First-principles data

1. a free-standing (11-20) film of 3 cation layers cut from α (corundum, R-3c) Ga2O3, indexed on a 5.0 × 5.0 × 13.4 Å cell, bare: r2SCAN on r2SCAN+rVV10 geometries (remark: not checked against measurements) energy of the crystal that it was cut from relative to the bulk β (C2/m) phase 28.6 meV per cation